Crystal  Space group  Case  Functional  Remark  Result
pristine TiN (100) facet  -  F atom (in F2S, which has no bond to the surface; bonded to S; one of 2 alike) of reacted SF6 (split into F2S (with no bond to the surface) and 4 × F (on Ti)), surface coverage 0.86 nm⁻²  r2SCAN ΔSCF on r2SCAN+rVV10 geometries  not checked against measurements; other products may be lower  ΔBE_initial(F 1s) vs. F bonded to S in SF6(g), with Φ of the adsorbate-free surface added -3.41 eV
the reaction Ir(acac)3(g) + 11/6 (CH3)3CNH2(g) → Ir(s) + 6 CH3C(CH2)OH(g) + 5/6 CH3CCH(g) + 11/6 HCN(g)  -  acac: acetylacetonate  ωB97M-V with measured sublimation enthalpies  this method missed its lab check  ΔH(298 K) of reaction 7.09 eV
D019 MgCd3  P63/mmc  r2SCAN structure  DFT (PBEsol)  -  ρ₀λ product along a (constant mean free path approximation) 12.0 ×10⁻¹⁶ Ω m²; ρ₀λ product along c (constant mean free path approximation) 11.2 ×10⁻¹⁶ Ω m²; resistivity × mean free path (constant MFP, based on direction-averaged conductivity) 11.7 ×10⁻¹⁶ Ω m²
a-Ga-Zn-O (cation ratio Ga:Zn = 1:2)  -  O atom (bonded to 1 Ga and 2 Zn; 3.17 Å from the defect) at an O vacancy holding one H (charge -1; as H on metal; the missing O was bonded to 4 Zn; nearest metals Zn at 1.6 Å, Zn at 1.8 Å, Zn at 1.9 Å, Zn at 2.1 Å and Zn at 2.9 Å)  DFT (r2SCAN)  not checked against measurements; a learned potential made the glass; it may ionize in a larger cell; metals trap two of the electrons, and in HSE06 such forms are almost never as stable as charge +1; without the cell's charged background, about 0.2 eV higher per unit of positive charge; with the core hole its sign may differ  initial-state O 1s core-level shift (CLS) from the mean O binding energy in the defect-free film -0.47 eV; O 1s BE shift (initial state only, same atom, defective minus pristine) -0.29 eV
CrO2Cl2 + Zn(C2H5)2 → CrO2(C2H5)Cl + Zn(C2H5)Cl (gas-phase ligand exchange)  -  -  ωB97M-V//ωB97X-D3(BJ)  -  Eckart tunnelling factor κ at 100 °C for the highest TS 1; Eckart tunnelling factor κ at 200 °C for the highest TS 1; Eckart tunnelling factor κ at 300 °C for the highest TS 1; Eckart tunnelling factor κ at 400 °C for the highest TS 1
m-hafnium oxide  -  tantalum interstitial, charge -1, atom: Ta with 6 O at 2.09 to 2.34 Å and 4 Hf at 2.61 to 2.85 Å, part of the defect  r2SCAN ΔSCF  such values missed their lab check, which had only other elements; the frozen core may make Ta's shifts 10 to 20% too large  Ta 4f XPS chemical shift vs. Ta on the Hf site (q = +1) -5.80 eV; initial-state component of the Ta 4f XPS chemical shift, referenced to tantalum substituting for hafnium in the +1 charge state -4.83 eV; final-state contribution to the Ta 4f core-level shift relative to Ta on the Hf site in charge state +1 -0.97 eV
wz-GaN with a cation-site B concentration of 16.7%  -  (0001) layer under equibiaxial strain of -3%, one Ga40B8N48 special quasi-random cell, domain-wall-free polarity inversion through the h-BN-like layered structure  r2SCAN+rVV10  -  spontaneous polarization P_s (half the switched charge along c) 153.7 μC/cm2; average displacement of the anions with respect to the cations 1.314 Å; effective charge per anion over the polarisation reversal path -2.87 e
pristine rutile TiO2(110)  -  etch step CH3Cl(g) → CH3 (on 1 O) + Cl (on 1 Ti) (CH3Cl breaking its C-Cl bond), 1.15 nm^2 surface supercell  r2SCAN+rVV10  sensitive to the slab's thickness  q_TS(Ti) of the reacting atom (Bader) 2.34 e; q_TS(O) of the reacting atom (Bader) -1.05 e; q_TS(C) of the reacting atom (Bader) 0.13 e; q_TS(Cl) of the reacting atom (Bader) -0.52 e
carbon  Fd-3m, #227  three-layer twin on (111), for the two interfaces together  PBEsol on r2SCAN geometries  not checked against measurements  fault energy per unit area 197 mJ/m²
InGaZnO4  P2/m  Hf on In's site next to interstitial O, Ga and Zn ordered in rows, charge 0, spin 1/2, on the In site with 6 O at a mean 2.19 Å, about Cs symmetry, nucleus: Zn with 6 O at 2.02 to 2.26 Å, 2.07 Å from the atom with the most spin  PBEsol on HSE06 geometries  this charge is never the stable one; the isotropic part lacks core polarization  isotropic part of the zinc-67 hyperfine coupling -15.8 MHz; b(⁶⁷Zn) (hyperfine convention A∥ = a + 2b) 0.79 MHz
asymmetric Σ3 (11-1)/(-1-15)[1-10] tilt grain boundary in CsCl-type RuAl  -  -  DFT (r2SCAN)  -  closest Al-Al approach 2.70 Å; d_min(Al-Ru) 2.47 Å; closest Ru-Ru approach 2.31 Å
the 180° domain wall on (100) in tetragonal PbTi0.667Zr0.333O3  -  one random arrangement of 180 sites  HSE06 on r2SCAN+rVV10 geometries  not checked against measurements; the walls aren't all flat; the path didn't fully converge; may not be converged with the cell's length  average Peierls-type barrier for one-step motion of a flat domain wall 63 mJ/m²
two-atom system of uncharged Ti and Ag in free space  -  zero of energy at infinitely separated atoms, lowest electronic state obtained  scalar-relativistic r2SCAN  not checked against measurements; r2SCAN's free Ti atom has a configuration that isn't the lowest in CCSD(T)  pair potential V(r) at r = 1.5 Å 13.56 eV; pair potential V(r) at r = 1.6 Å 8.614 eV; pair potential V(r) at r = 1.8 Å 2.900 eV; pair potential V(r) at r = 2 Å 0.253 eV; pair potential V(r) at r = 2.2 Å -0.971 eV; pair potential V(r) at r = 2.4 Å -1.481 eV
the aqueous equilibrium [Hf(H2O)8]⁴⁺ + F⁻ ⇌ [HfF(H2O)7]³⁺ + H2O  -  -  PBE0-D3(BJ)/SMD//B3LYP-D4 with no outer waters  the same calculation in ωB97M-V/SMD missed its lab check; the method's mean absolute error on like measurements is 8.8 log units  log10 K_assoc at T = 25 °C 27.8
titanium disilicide  Fddd, #70  palladium on the titanium site, lattice parameters ordered a < b < c  RPBE + defect scattering theory  not checked against measurements  isotropic average of the dilute-limit defect resistivity per at.% 38.8 μΩ cm per at.%
a-SiO2 with a surface OH coverage of 4.1 per nm²  -  (1,3-cyclohexadiene)(p-cymene)ruthenium adsorbed, simulation cell cross-section 1.45 nm²  r2SCAN+rVV10  not checked against measurements; one patch of a glass that a learned potential made; the slab has a lower form  molecular adsorption energy (negative if bound) -1.28 eV
the gas-phase dissociation WF(NH2) → WF + NH2  -  -  B2GP-PLYP-D3(BJ)//ωB97X-D3(BJ)  not checked against measurements; a ground state's spin is unsure  BDE at 0 K 4.62 eV
adsorbate-free Cu2O(111)  -  ordered monolayer of the phosphonic acid C12H11O3P (R-PO(OH)2 → RPO3H* + H*, R = biphenyl-4-yl, H* on a surface anion), packing density 3.23 molecules/nm², 1 per supercell  rev-vdW-DF2  a non-stoichiometric surface may be more stable; includes a rearrangement of the surface  average number of molecule–surface bonds 1 per molecule; bond length between the molecule's anchoring O atom and the substrate Cu 1.85 Å
CrCl2 + O channel of gas-phase CrOCl2 dissociation  -  -  PBE0-D3(BJ)//ωB97X-D3(BJ)  not checked against measurements  BDE at 0 K 4.45 eV
Al- and F-doped o-HfO2 (Pca2₁), Al on 12.5% of cation sites and F on 6.25% of anion sites  -  zero stress, single Hf28Al4O60F4 SQS, homogeneous polarization switching via the tetragonal phase  r2SCAN+rVV10  a more distorted form of the stress-free polar phase is lower; the tetragonal structure is distorted  average displacement of the anions with respect to the cations 0.459 Å; effective charge per anion over the polarisation reversal path -1.79 e
otherwise H-covered 4H-SiC(11-20)  -  reaction CH3* → CH2* + H* (decomposition of an adsorbed fragment; the group's H moves to a surface C atom that is bonded to its site) at two bonded surface atoms (Si-CH3 and bare C), periodic surface cell, 1.07 nm²  ωB97M-V//r2SCAN+rVV10  not checked against measurements  energy of the products relative to the reactants -0.03 eV
A-lanthanum oxide  -  palladium on the lanthanum site  DD-RSH-CAM  a charge may not be stable  ZPL energy for hole capture by the -2 charge state 3.82 eV; structural relaxation energy after a defect of charge -2 captures a hole 2.20 eV; average phonon energy for hole capture in charge state -2 38 meV; lower bound on the HR factor for hole capture at charge -2 57.2; classical hole capture barrier (q = -2) 0.30 eV; PL peak position for radiative hole capture by the -2 charge state 1.62 eV
gaseous Ti(MeCp)Cl3⁻  -  doublet, anion of: trichloro(methylcyclopentadienyl)titanium  ωB97X-D3(BJ)  -  lowest Hirshfeld spin population on a single Cl atom 0.02; highest Hirshfeld-partitioned spin population at a single Cl center 0.04
aqueous half-reaction [SnF(OH)5]²⁻ + 2 H⁺ + 2 e⁻ ⇌ [SnF(OH)3]²⁻ + 2 H2O  -  -  DLPNO-CCSD(T)/CBS//B3LYP-D4 plus ωB97M-V/SMD solvation with no outer waters  the same calculation in ωB97M-V/SMD missed its lab check; the method's mean absolute error on like measurements is 0.29 V  standard electrode potential vs SHE -0.19 V
gaseous YCl2(OiPr)⁻  -  doublet, anion of: dichloro(isopropoxo)yttrium  ωB97X-D3(BJ)  -  Hirshfeld charge of the yttrium atom 0.20 e; partial charge per Cl atom (Hirshfeld) -0.41 e; OiPr Hirshfeld charge -0.38 e; Y Hirshfeld spin population 0.94; integrated spin density on each Cl atom (Hirshfeld partitioning) 0.02; spin population on the O-i-Pr fragment from Hirshfeld analysis 0.03
polar orthorhombic (Pca21) Hf0.5Zr0.5O2 with Sc on 6.25% of the cation sites and Ta on 6.25% of the cation sites  -  zero pressure, single Hf14Zr14Sc2Ta2O64 SQS realization, uniform (no nucleation or domain walls) switching via Pbcm with through-plane O displacement past the cations  DFT (PBEsol)  not checked against measurements  energy barrier for polarization reversal 147.4 meV per formula unit; ΔE between final and initial polarization states, E_final − E_initial, with dopants kept on their original sites 0.7 meV per formula unit; spontaneous polarization P_s (half the switched charge along c) 67.3 μC/cm2
ligand exchange reaction [Pb(H2O)6]²⁺ + C2H3N3 → [Pb(C2H3N3)(H2O)5]²⁺ + H2O in water  -  ligand, in any protonation state: 1,2,4-triazole  LC-ωPBE-D3(BJ)/SMD//B3LYP-D4 with no outer waters  the same calculation in ωB97M-V/SMD missed its lab check; the method's mean absolute error on like measurements is 8.8 log units  log10 K_assoc at T = 25 °C -0.4
reaction Mo(CH2CHCH2)Cp(CO)2* + O* → Mo(CH2CHCH2)(CO)2* + cyclo[CH(O)CHCHCHCH]* on Mo(321)  -  -  harmonic transition-state theory on rev-vdW-DF2  this method missed its lab check on barriers; the barrier may be far too high, as the path may not begin at the reactant's lowest pose; only an estimate, as no saddle converged  log10 of the forward rate constant in s⁻¹ at 200 °C, per site at unit coverages -29.3; log10 of the forward rate constant in s⁻¹ at 300 °C, per site at unit coverages -21.7; log10 of the forward rate constant in s⁻¹ at 400 °C, per site at unit coverages -16.4; log10 k_b (s⁻¹ per site, unit coverages) at 300 °C -17.5
diamond-cubic germanium  -  molybdenum at a substitutional site  hybrid DFT (HSE06)  -  minimum Mo–Ge interatomic distance in charge state 0 2.48 Å; off-centre displacement of the Mo atom at charge 0 0.16 Å; minimum Mo–Ge interatomic distance in charge state -1 2.43 Å; off-centre displacement of the Mo atom at charge -1 0.10 Å
3C-SiC:Bi (F-43m, [Bi] = 1.8×10²¹ cm⁻³, 3.7% of Si sites)  -  periodic dopants in the neutral charge state, lattice vectors of the r2SCAN-relaxed undoped host, spin-orbit effects omitted  HSE06 on r2SCAN geometries  not checked against measurements  ε_F − ε_c for rigid undoped-host bands at matched electron concentration 0.728 eV; electronic density of states at E_F from the undoped band structure, rigidly filled with the same number of conduction electrons 4.2e+21 per eV per cm³
the aqueous cleavage of the Si-N bond of Si(OH)3-N(SiH3)2 (a cluster model of silicon nitride) by HF with H3PO4  -  3 further explicit waters, etchant at 1 mol/L, its parts already together, associative path  LC-ωPBE-D3(BJ)/SMD//B3LYP-D4  this method missed its lab check  Gibbs free energy of the reactant complex relative to the separated reactants at 25 °C 20.3 kJ/mol; activation free energy from the separated reactants to the first transition state (Si–F bond formation) at 25 °C 59.3 kJ/mol; free energy of intermediate 1 (adduct) at 25 °C with respect to the separated reactants 38.9 kJ/mol; ΔG(separated reactants → TS2) at 25 °C with 2 H transfers in TS2 40.6 kJ/mol; G_rel of intermediate 2 (adduct, 25 °C, reference: reactants at infinite separation) 29.5 kJ/mol; relative Gibbs energy of the third transition state (hydrogen transfer, 25 °C, separated reactants = 0) 46.2 kJ/mol
tetragonal (P42/nmc) ZrO2 with Zn on 3.12% of the cation sites and compensating vacancies on 1.56% of the O sites  -  stress-free, one quasi-random Zr31ZnO63 cell  r2SCAN+rVV10  -  density 6.036 g/cc; effective polar phonon frequency 213 cm-1